{"compound": "CsKSnF6", "space_group": "C2", "method": "r²SCAN", "average volume per atom [Å³/atom]": 23}
{"compound": "Hf6CuAs2", "space_group": "P-62m", "method": "r²SCAN", "average volume per atom [Å³/atom]": 19}
{"compound": "hexagonal Hf3Cu4SiGe", "space_group": "No. 174", "method": "r²SCAN", "average volume per atom [Å³/atom]": 15}
{"compound": "Cu5Hg2Ga", "space_group": "Fmmm", "method": "r²SCAN", "average volume per atom [Å³/atom]": 14}
{"compound": "orthorhombic ScNbCo2Sb2", "space_group": "No. 31", "method": "r²SCAN", "average volume per atom [Å³/atom]": 18}
{"compound": "tetragonal Rh4Co", "space_group": "No. 87", "method": "PBEsol", "average volume per atom [Å³/atom]": 13}
{"compound": "Cs2AgPbBr3Cl3", "space_group": "Fmm2", "method": "PBEsol", "average volume per atom [Å³/atom]": 32}
{"compound": "HfZr2CN2", "space_group": "I4/mmm", "method": "r2SCAN+D3(BJ)", "average volume per atom [Å³/atom]": 12}